Simulation summary

interstitial-type O defect near the boundary of non-crystalline Al2O3 on non-crystalline InGaZnO4, 1.5 Å into the amorphous InGaZnO4 from interface 2, bonded to 1 In + 2 O at charge +2, bonded to 1 Al + 1 Ga + 1 In + 1 Zn at charge -2, Fermi level at the VBM of amorphous InGaZnO4, against O2 molecules / HISS (remark: one site in one model; includes a wider rearrangement of the stack; not converged with the cell's size; its depth differs with its charge; not checked against measurements) / formation energy, charge state -2 5.04 eV
Si2CN4 (No. 41), scandium at the carbon position (Sc_C) / G₀W₀@r²SCAN + r²SCAN relaxation energies (remark: less sure for a partly filled d or f shell; the carriers may be the host's own; a charge may not be stable; the host's gap may be too narrow; not converged with the cell's size; not checked against measurements) / double acceptor level (-1/-2) above Ev 5.46 eV
ZnS (No. 216), O_S at the S core of the 30° Shockley partial dislocation, Burgers vector 1/6⟨112⟩, line along ⟨110⟩, glide plane (111), core structure: glide set, unreconstructed, one defect per 15.2 Å of line / DFT (r2SCAN) (remark: this method missed its lab check in Si) / defect–dislocation binding energy at EF = EV + 0.99 eV, positive for attraction 0.73 eV / defect–dislocation binding energy at EF = EV + 2.47 eV, positive for attraction 0.73 eV
interstitial O near the interface of orthorhombic Hf0.5Zr0.5O2(100) on amorphous SiO2, 0.4 Å into the orthorhombic Hf0.5Zr0.5O2 from interface 1, bonded to 1 Hf + 2 O at charge +2, bonded to 1 Hf + 1 Si + 1 Zr at charge -2 / hybrid DFT (HSE06) (remark: one site in one model; the defect moves or rebonds away from this site; this method missed its lab check; includes rebonding) / configuration coordinate displacement ΔQ for the 0/-2 transition 10.4 amu^½ Å
amorphous oxide with a metal composition of In:Ga:Zn = 1:4:1, O atom (bonded to 1 In and 2 Ga; 3.28 Å from the defect) at an O vacancy holding one H (charge -1; as H on metal; the missing O was bonded to 3 Ga; nearest metals Ga at 1.6 Å, Ga at 1.7 Å, Ga at 2.1 Å, Ga at 3.4 Å and Ga at 3.5 Å) / DFT (r2SCAN) (remark: such values missed their lab check; a learned potential made the glass; metals trap two of the electrons, and in HSE06 such forms are almost never as stable as charge +1) / oxygen-17 quadrupolar coupling C_Q 5.37 MHz / ηQ 0.23
non-crystalline Ga2O3, Ga atom (bonded to 5 O; 3.42 Å from the defect) at interstitial H (charge -1; as a hydroxyl; nearest metals Ga at 2.5 Å, Ga at 2.5 Å, Ga at 2.7 Å, Ga at 2.9 Å and Ga at 3.1 Å) / DFT (r2SCAN) (remark: such values missed their lab check; a learned potential made the glass; metals trap two of the electrons) / ⁷¹Ga quadrupole coupling C_Q (eQV_zz/h) -14.8 MHz / ηQ 0.52
monoclinic HfO2 (P21/c), N on O's site, threefold O site, charge +4, 1 unpaired electron, N relaxed off the site, like an interstitial beside a vacancy, no free-carrier scattering, averaged over directions / r²SCAN + T-matrix and Boltzmann transport (remark: this method missed its lab check on dopants that give free carriers; the defect's scattering is probably a little low; leaves out scattering by the defect's spin or reorientation; the host's anharmonic force constants fit less well than usual) / phononic thermal conductivity at 300 K with 1 × 10¹⁷ defects per cubic centimeter 13.0 W/(m K) / κph (T = 300 K, n_def = 1 × 10¹⁸ cm⁻³) 13.0 W/(m K) / kL (300 K, defect conc. 1e19 cm⁻³) 12.5 W/(m K) / lattice thermal conductivity at 300 K for a defect concentration of 1 × 10²⁰ cm⁻³ 9.54 W/(m K) / kL (300 K, defect conc. 1e21 cm⁻³) 4.58 W/(m K)
Cl-terminated Si0.5Ge0.5(100)-(2×1) surface with one Cl per dimer atom, etch step (*Ge)(*Si)GeCl2 + Cl(g) → (*Si)GeCl3 + *Ge• (Cl• breaking the Ge-Ge back bond; once the site has reacted with 1 Cl2), at a site where one Ge atom starts bonded to Cl at 2.18, Cl at 2.27, Si at 2.44, Ge at 2.53 Å, 1.22 nm² cell / HSE06-D3(BJ)//r²SCAN+rVV10 (remark: this method missed its lab check on barriers; includes the strain of a crowded layer; one random arrangement of the alloy; semilocal DFT tends to lower or remove radicals' barriers; the saddle may be that of another motion) / reaction barrier with respect to the adsorbed reactant 0.17 eV / energy barrier for the back reaction 1.83 eV
the gas-phase dissociative electron attachment e⁻ + SeH(NHtBu) → Se(NHtBu)⁻ + H / B2GP-PLYP-D3(BJ)//ωB97X-D3(BJ) (remark: not checked against measurements) / thermodynamic threshold energy at 0 K 1.30 eV
cubic InP (No. 216), phosphorus interstitial (P_i), charge 0, Cs symmetry, local vibrational mode: the 2nd highest of 3 found about its light atoms, in a phonon gap / RPBE at r²SCAN's lattice (remark: its lab check passed, but had no case like this) / ω_harm (64-site cell, 1 k-point) 277 1/cm
paraguanajuatite (Bi2Se3), gold at the bismuth position (Au_Bi) / r²SCAN+rVV10 / closest gold–selenium distance, charge state +2 2.52 Å / off-centre displacement of the Au atom at charge +2 0.35 Å / closest gold–selenium distance, charge state 0 2.54 Å / off-centre displacement of the Au atom at charge 0 0.26 Å / closest gold–selenium distance, charge state -2 2.51 Å / off-centre displacement of the Au atom at charge -2 1.24 Å
surface decomposition of SiBr2N(CH3)2* to SiBrN(CH3)2* + Br* on the Si termination of Mo5Si3(110) / r²SCAN+rVV10//rev-vdW-DF2 (remark: not checked against measurements) / ΔEr (each adsorbed species calculated separately) -0.73 eV
clean Ru(0001), ordered monolayer of the thiol C6HF5S (R-SH → RS* + ½ H2, R = pentafluorophenyl), surface density 2.65 molecules per nm², 1 in each cell / BEEF-vdW on rev-vdW-DF2 geometries (remark: not checked against measurements; a ring has leant over, and binds through its carbons) / ΔE_rxn per molecule (vs uncoated surface + gas, negative if favourable) -1.69 eV
gas-phase abstraction reaction of Cl atoms with RhH(PF3)4 to give Rh(PF3)4 and HCl / ωB97X-D3(BJ) / activation entropy ΔS‡ at 298 K and 1 bar for the doublet pathway from isolated reactants -108.9 J/(mol K) / ZPVE term in the enthalpy barrier for the doublet channel with respect to infinitely separated reactants -4.2 kJ/mol
W (Pm-3n), Pt migration by the vacancy mechanism, on W's site, paired with a vacancy of W / DFT (r2SCAN) (remark: not checked against measurements) / migration barrier in all three dimensions 3.68 eV / E_saddle,max (solute hops) − E_min (solute–vacancy pair) 3.05 eV / solute–vacancy binding energy (positive = attractive) 0.45 eV
Y-substituted polar orthorhombic HfO2 with Y on 12.5% of cation sites and 3.12% of the O sites vacant to compensate it, (001)-oriented film, ε = +2% (biaxial), one Hf28Y4O62 special quasirandom structure, monodomain, x1 along the long cell axis, x3 along P referenced to fluorite / DFT (PBEsol) (remark: not checked against measurements) / elastic constant C44 72 GPa / elastic constant C55 48 GPa / elastic constant C66 87 GPa